DFT results

[DFT (PBEsol)] Ni2AgAl4 in R3m, rhombohedral, at the lattice parameters of Ni2CuAl4: density of states within about 0.2 eV of the Fermi level = 0.414 states/eV per atom
[r2SCAN+SOC] TiZrW2C4 in P2/m, monoclinic: density of states within about 0.2 eV of the Fermi level = 0.285 states/eV per atom
[DFT (PBEsol)] Zn4C in Pm-3m, cubic: density of states within about 0.2 eV of the Fermi level = 0.318 states/eV per atom, shear modulus (Hill average) = 10.28 GPa, Young's modulus (Hill average) = 29.75 GPa, elastic constant C11 = 96.49 GPa, elastic constant C12 = 92.10 GPa, elastic constant C44 = 24.74 GPa
[DFT (PBEsol)] Co3Ga in Cmcm, orthorhombic, at the lattice parameters of Co3Si: density of states within about 0.2 eV of the Fermi level = 0.946 states/eV per atom, spin polarisation near the Fermi level = -48.05 %, shear modulus (Hill average) = 77.24 GPa, Young's modulus (Hill average) = 212.1 GPa, largest spin moment on one atom = 1.520 μB, Poisson's ratio (Hill average) = 0.373
[DFT-LDA] Sb2Ga2Se3Te3 in P2/m, +5.4% shear strain between [010] and [100]: density of states within about 0.2 eV of the Fermi level = 0.347 states/eV per atom
[DFT (PBEsol)] Hf3Pd in Pm-3n, cubic: density of states within about 0.2 eV of the Fermi level = 1.145 states/eV per atom
[r2SCAN+D3(BJ)] TcF6 in R-3, rhombohedral (remark: doubtful: a missing or small moment may come from starting with too little spin, or none): density of states within about 0.2 eV of the Fermi level = 1.774 states/eV per atom
[TPSS] CuZn7 in Fm-3m, cubic: density of states within about 0.2 eV of the Fermi level = 0.307 states/eV per atom
[HSE06 hybrid DFT] Ta2Cr in I4/mmm, tetragonal, [110] axis strained by +1%, remaining dimensions unchanged: density of states within about 0.2 eV of the Fermi level = 0.847 states/eV per atom, mean Fermi velocity = 4.190 10⁵ m/s, energy relative to the unstrained cell = 1.420 meV/atom, uniaxial stress, positive in tension = 2.787 GPa
[DFT-LDA] Pt2CoAl3 in P4/mmm, tetragonal: density of states within about 0.2 eV of the Fermi level = 0.526 states/eV per atom
[DFT (PBEsol)] Zr2Co2Sn in P4/mbm, tetragonal: density of states within about 0.2 eV of the Fermi level = 0.807 states/eV per atom
[optB86b-vdW] Co2NiSn in P4/mmm, tetragonal, at the lattice parameters of Pd2NiSn: density of states within about 0.2 eV of the Fermi level = 1.755 states/eV per atom, mean Fermi velocity = 1.309 10⁵ m/s, spin polarisation near the Fermi level = -76.17 %, largest spin moment on one atom = 1.185 μB
[BEEF-vdW] SnV2Te4 in C2/m, monoclinic: density of states within about 0.2 eV of the Fermi level = 0.551 states/eV per atom
[mBEEF] ordered Ta0.8Nb0.2W in P4/mmm, tetragonal: density of states within about 0.2 eV of the Fermi level = 0.631 states/eV per atom
[DFT (PBEsol)] Na2ScTiO4 in P2/m, monoclinic, under biaxial strain of +1.6% in the (001) plane: density of states within about 0.2 eV of the Fermi level = 0.381 states/eV per atom, spin polarisation near the Fermi level = 85.01 %, largest spin moment on one atom = 0.746 μB, energy relative to the unstrained cell = 4.812 meV/atom, mean in-plane stress, positive in tension = 4.506 GPa
[DFT (PBEsol)] CoRhAs2 in P21/m: density of states within about 0.2 eV of the Fermi level = 0.604 states/eV per atom, shear modulus (Hill average) = 76.89 GPa, Young's modulus (Hill average) = 202.1 GPa, Poisson's ratio (Hill average) = 0.314, longitudinal speed of sound in a polycrystal = 5.560 km/s, transverse speed of sound in a polycrystal = 2.894 km/s